| Formula | Symmetry | Case | Functional | Remark | Result |
|---|---|---|---|---|---|
| HfNb2Sn | P2_1/m | (1 0 0) surface, 12.7 Å film | HSE12 | doubtful: it includes the strain energy of another functional's geometry | surface energy γ 2.37 J m⁻² |
| GaAl4P2As3 | Cm | indium at the aluminum position (In_{Al}) (site 3 of 4), 1 in 12 | OFR2 | - | theoretical maximum gap around the Fermi energy 1.616 eV; theoretical highest occupied to lowest unoccupied eigenvalue gap 1.616 eV |